DFT (r2SCAN) run on regular Zn-O bond near the a-SiO2/a-InGaZnO4 interface, 0.6 Å into the amorphous SiO2 from interface 1, total charge 0, reaction: Zn-O + HCl → Zn-Cl + H-O (remark: one path at one site in one model; only H's modes are counted, with one too many at the saddle; not checked against measurements) finished: zero-point correction to the forward barrier (with hydrogen) = 0.056 eV, zero-point correction to the forward barrier (with deuterium) = 0.040 eV, zero-point correction to the reverse barrier (with hydrogen) = -0.038 eV, zero-point correction to the reverse barrier (with deuterium) = -0.027 eV, zero-point correction to the reaction energy (with hydrogen) = 0.094 eV, zero-point correction to the reaction energy (with deuterium) = 0.066 eV
transition-state theory with Eckart tunneling on r²SCAN-D4//ωB97X-D3(BJ) run on exchange reaction SnCl4(g) + Al(C2H5)3(g) → Sn(C2H5)Cl3(g) + Al(C2H5)2Cl(g) (remark: not checked against measurements; overstated, as the saddle lies below the reactants) finished: log10 of the rate constant in cm³ molecule⁻¹ s⁻¹ (100 °C, high-pressure limit) = -14.2, log10 of the rate constant in cm³ molecule⁻¹ s⁻¹ (200 °C, high-pressure limit) = -14.5, log10 of the rate constant in cm³ molecule⁻¹ s⁻¹ (300 °C, high-pressure limit) = -14.6, log10 of the rate constant in cm³ molecule⁻¹ s⁻¹ (400 °C, high-pressure limit) = -14.7
scalar-relativistic LDA run on pair of neutral Te and W atoms in vacuum, lowest state found, referenced to the free atoms (remark: not checked against measurements) finished: interaction energy (0.9 Å apart) = 463.2 eV, interaction energy (1 Å apart) = 294.1 eV
DFT (r2SCAN) run on interstitially incorporated Ru in amorphous Ru72B28, starting positions at the largest voids, after relaxation, mean over sites (remark: not checked against measurements; a learned potential made the glass; other atoms move most in some hops; a lower path may be missing) finished: solution energy at the easiest hop's saddle (against bulk Ru) = 2.61 eV
DFT (r2SCAN) run on normally coordinated O atom near the a-Al2O3/bixbyite In2O3(001) interface, 3.1 Å into the amorphous Al2O3 from interface 2, total charge +1, reaction: O-H → H on another O, sought towards the channel's middle (remark: one path at one site in one model; may include a change elsewhere in the stack; an end point may not be fully relaxed; not checked against measurements) finished: forward barrier = 0.51 eV
scalar-relativistic r²SCAN run on an isolated pair of neutral C and Ag atoms, lowest electronic state found finished: energy of the next electron configuration found above the lowest (0.4 Å apart) = 0.77 eV, energy of the next electron configuration found above the lowest (0.45 Å apart) = 0.95 eV, energy of the next electron configuration found above the lowest (0.6 Å apart) = 0.18 eV, energy of the next electron configuration found above the lowest (0.7 Å apart) = 0.36 eV, energy of the next electron configuration found above the lowest (0.8 Å apart) = 0.29 eV, energy of the next electron configuration found above the lowest (0.9 Å apart) = 0.15 eV
r²SCAN+rVV10 run on Cl/Ag(100) with 9.0 Cl atoms nm⁻² adsorbed on the originally clean surface, 1.33 nm² surface cell (remark: a rebuilt layer, which a real surface needn't reach) finished: mean Bader charge (added Cl bonded to 3 Ag) = -0.53 e, mean Cl-Ag bond length (added Cl bonded to 3 Ag) = 2.578 Å
r²SCAN+rVV10 run on hydroxylated monoclinic HfO2(-111), with 2.3 terminal OH and 2.3 bridging OH per nm², reaction O-Hf(NMe2)3* + H2O → O-Hf(NMe2)2(OH)* + HNMe2 (co-reactant's ligand exchange; following O-H* + Hf(NMe2)4 → O-Hf(NMe2)3* + HNMe2; the grafted Hf is bonded to two O of the surface), 1.31 nm² cell (remark: this method missed its lab check on barriers; the barrier may be largely the molecule's release from another site) finished: activation barrier (from the adsorbed state) = 1.46 eV, transition-state energy (relative to the separated reactants) = 0.10 eV, reverse barrier (from the adsorbed products) = 1.05 eV
r²SCAN on r²SCAN+rVV10 geometries run on a-SiO2 (4.1 OH/nm²), intact adsorbed Si(nPr)(OMe)3, adsorbed at a surface density of 0.69 × 10¹⁴ per cm² (remark: one small patch, and a learned potential made the glass; the surface is metastable, as it has a lower form) finished: shift of the vacuum level by the adsorbate (relative to the adsorbate-free surface) = -0.29 eV
DFT (LDA) run on perovskite polymorph of CaHfO3, (001) epilayer with -3% biaxial strain, sp. gr. P21/m (remark: not checked against measurements) finished: strain energy relative to the stress-free cell = 127.0 meV per formula unit, mean in-plane stress (positive if tensile) = -11.5 GPa
rev-vdW-DF2 run on Mo in place of one Pd atom 3.9 Å below the Pd(100) surface (remark: this method missed its lab check on pure metals) finished: substitution energy (Mo taken from solid Mo, Pd returned to solid Pd) = -1.31 eV
RPBE + dilute-defect thermodynamics run on Al2Ti in Cmmm, 0.2 at.% Al excess, a < b (remark: the same calculation in r2SCAN missed its lab check on diffusion in compounds) finished: effective activation energy at 300 °C of diffusion by the Al vacancy, formation plus migration (along c) = 2.92 eV, effective activation energy at 300 °C of diffusion by the Al antisite-vacancy pair, formation plus migration (along c) = 3.12 eV, effective activation energy at 300 °C of diffusion by the Ti antisite-vacancy pair, formation plus migration (along c) = 5.22 eV, effective activation energy at 300 °C of diffusion by the Al interstitial, formation plus migration (along c) = 3.30 eV
DFT (r2SCAN) run on zinc-blende SiGe in F-43m, defect pair of P on the Ge site and a H interstitial, an ordered alloy, charge 0, C3v symmetry, local vibrational mode: the 3rd highest of 4, 2-fold degenerate finished: share of the mode's kinetic energy (on a Si 1.54 Å from the defect's H) = 0.34, share of the mode's kinetic energy (on the defect's P) = 0.17, share of the mode's kinetic energy (on a Si 2.32 Å from the defect's P, the highest in share of 3 such) = 0.08, share of the mode's kinetic energy (on a Si 2.32 Å from the defect's P, the 2nd highest in share of 3 such) = 0.07, share of the mode's kinetic energy (on a Si 2.32 Å from the defect's P, the 3rd highest in share of 3 such) = 0.07, share of the mode's kinetic energy (on a nearby Ge) = 0.04
rev-vdW-DF2 run on Si_Al in Al3Ti(110) (Al termination, depth 1.1 Å) finished: height of Si above the clean surface's top atoms = -1.09 Å, displacement of Si from the lattice site = 0.02 Å, distance from Si to the nearest Ti = 2.63 Å, distance from Si to the nearest Al = 2.77 Å, Bader charge of Si = -1.28 e, largest displacement of a host atom = 0.09 Å
DFT (r2SCAN) run on Si (Fd-3m) doped with 1.56 at.% substitutional As (7.7×10²⁰ cm⁻³), periodically repeated neutral dopants, lattice constants fixed at the undoped r2SCAN values, no SOC (remark: not checked against measurements) finished: Fermi level above the conduction band edge = 0.224 eV
r²SCAN on r²SCAN+rVV10 geometries run on (111) face of TiN with a full O adlayer, one-third H-capped, occupying the positions of the missing next N layer, F atom (bonded to Hf; accepting an H bond from O; one of 3 alike) of intact adsorbed HfF4, adsorbed at a surface density of 1.08 × 10¹⁴ per cm² (remark: an idealized termination) finished: Bader charge of F (ground state) = -0.71 e, Bader charge of F (with the core hole, counting its charge) = 0.02 e, adsorbate's gain of Bader electrons with the core hole (which overstates the charge transfer) = 0.33
HSE06 on r²SCAN geometries run on a-Ga-Zn-O (cation ratio Ga:Zn = 1:1), O atom (bonded to 1 Ga and 2 Zn; 3.47 Å from the defect) at an O vacancy (charge 0; the missing O was bonded to 2 Ga and 2 Zn; nearest metals Ga at 1.4 Å, Ga at 1.6 Å, Zn at 2.3 Å, Zn at 2.8 Å and Zn at 2.9 Å) (remark: such values missed their lab check; a learned potential made the glass) finished: quadrupole coupling C_Q of ¹⁷O = -4.73 MHz
HSE06 + transition-state theory with r²SCAN prefactors run on interstitial H in amorphous In-Ga oxide (In:Ga = 3:1), 180-atom sample no. 8 (remark: a learned potential made the glass; the activation energy is too high, to judge by measurements) finished: log10 of the defect's diffusivity in cm²/s (charge +1, at 100 °C) = -21.7, log10 of the defect's diffusivity in cm²/s (charge +1, at 200 °C) = -17.5, log10 of the defect's diffusivity in cm²/s (charge +1, at 300 °C) = -14.7, log10 of the defect's diffusivity in cm²/s (charge +1, at 400 °C) = -12.7
B2GP-PLYP-D3(BJ)//ωB97X-D3(BJ) run on gaseous TiS, name: titanium monosulfide (remark: not checked against measurements) finished: adiabatic electron affinity = 1.23 eV, anion vertical detachment energy = 1.30 eV
r²SCAN+rVV10 run on bare GaAs(110), reaction CBr4(g) → CBr3* + Br* (dissociative adsorption; CBr3 goes to the As atom and Br to the Ga atom) at two bonded surface atoms (bare Ga and bare As), 1.35 nm² surface cell (remark: not checked against measurements) finished: adsorption energy before reaction (negative if bound) = -0.65 eV, reaction energy (from the separated reactants to the product) = -2.37 eV
DFT (r2SCAN) run on one extra Ru atom in a BPSG network with three B and two P to every 14 Si, charge state 0, averaged over cells (remark: the glass is a bond-switching model) finished: Bader charge of Ru (at the start of migration) = 0.52 e, net spin moment (at the start of migration) = 2 μB, distance from Ru to its nearest atom (at the start of migration) = 1.95 Å, strain energy of the glass (at the start of migration) = 5.50 eV
DFT (r2SCAN) run on (Al2Ga)≡N• dangling bond near the SiO2/polar Al0.25Ga0.75N interfaces, 0.8 Å into the Al0.25Ga0.75N from interface 2, the N face, (000-1), of Al0.25Ga0.75N against SiO2, total charge +1, reaction: N-H + H on an anion → bare N + H2 (remark: one path at one site in one model; not checked against measurements) finished: energy of the initial state relative to the neutral dangling bond alone, H2 in the gas and a hole at the valence edge of Al0.25Ga0.75N = -4.33 eV
r²SCAN+rVV10 run on Si2H6/Si(100) adsorption system, bare p(2×2) substrate with buckled dimers, coverage 0.85 × 10¹⁴ cm⁻², molecular state (remark: this method missed its lab check; at best metastable, as a reacted form is lower in r2SCAN+rVV10) finished: adsorption energy (negative if bound) = -0.63 eV
r²SCAN+rVV10 run on P42/nmc-phase Hf0.5Zr0.5O2 whose cation sites are 6.25% Ga and whose anion sites are 3.12% F, relaxed lattice parameters and positions (zero stress), one Hf15Zr15Ga2O62F2 SQS, no configurational averaging finished: volume per cation site = 33.35 Å³
r²SCAN with HSE06 band edges run on InAl7N8 in Cm, Fe on In's site, an ordered alloy (remark: this method missed its lab check) finished: highest stable charge = 2 e, lowest stable charge = -1 e
RPBE//rev-vdW-DF2 run on the reaction RhCp(CO)2* + O* → RhCp(CO)* + CO2* on Rh(111) precovered with 10.2 O per nm², 1.57 nm² cell (remark: the clean surface's cell may differ in width) finished: energy of the transition state less that on the clean surface, both relative to the gas = 2.42 eV
PBE0-D3(BJ)//ωB97X-D3(BJ) run on the gas-phase dissociative ionization e⁻ + GaMe2(NMe3) → GaMe(NMe3) + CH3⁺ + 2 e⁻ (remark: not checked against measurements) finished: thermochemical threshold energy at 0 K = 11.68 eV
PBEsol ΔSCF on r²SCAN+rVV10 geometries run on adsorbate-free Mo (110) facet, As atom (bonded to 3 H, and to Mo of the surface) of intact adsorbed AsH3, adsorbed at a surface density of 0.89 × 10¹⁴ per cm² (remark: its lab check passed, but had no case like this; its calibration, in a metal, may not carry over; at best metastable, as a reacted form is lower) finished: core-level As 3d5/2 binding energy (from the Fermi level, calibrated to one measured line) = 42.39 eV
optB88-vdW//rev-vdW-DF2 run on reaction HI* → H* + I* on Ni/Si-terminated NiSi(010) (axes b < a < c) (remark: not checked against measurements) finished: reaction energy (each species adsorbed separately) = -1.59 eV
optB88-vdW//PBE0-D3(BJ) run on gas-phase reaction RuOF → RuO + F (remark: not checked against measurements; a ground state's spin is unsure; spin-orbit coupling is treated only roughly) finished: reaction enthalpy at 298 K = 503.1 kJ/mol
HSE06 on r²SCAN geometries run on non-crystalline In–Ga–Zn oxide with [In]:[Ga]:[Zn] = 2:1:3, H atom (neighbours Zn at 1.71 Å (which has 3 O), Zn at 1.78 Å (4 O), Zn at 2.05 Å (4 O); nearest O at 2.52 and 2.60 Å) at interstitial H (charge 0; as H on metal; nearest metals Zn at 1.7 Å, Zn at 1.8 Å, Zn at 2.1 Å, Zn at 3.5 Å and Ga at 3.5 Å) (remark: a learned potential made the glass; the structure isn't a minimum in HSE06; this form is never the stable one in HSE06) finished: net s spin on the atom (in its PAW sphere) = 0.148 electrons
LAK on r²SCAN geometries run on amorphous In2O3, O atom (bonded to 3 In; 2.82 Å from the defect) at an O vacancy holding one H (charge +1; as H on metal; the missing O was bonded to 3 In; nearest metals In at 2.3 Å, In at 2.7 Å, In at 2.8 Å, In at 2.8 Å and In at 3.6 Å) (remark: such values missed their lab check; a learned potential made the glass) finished: quadrupole coupling C_Q of ¹⁷O = 4.75 MHz